- Ru (Fm-3m), in biaxial tension in (100), equal strains in the plane, free along its normal: r2SCAN (remark: run without spin, though a magnetic state lies lower at the highest stress; past the first instability in r2SCAN) mean in-plane Cauchy stress at a biaxial strain of 6% 25.4 GPa, mean in-plane Cauchy stress at a biaxial strain of 8% 30.9 GPa, mean in-plane Cauchy stress at a biaxial strain of 10% 34.2 GPa, mean in-plane Cauchy stress at a biaxial strain of 11.3% 35.0 GPa, mean in-plane Cauchy stress at a biaxial strain of 12% 34.9 GPa, mean in-plane Cauchy stress at a biaxial strain of 12.5% 34.2 GPa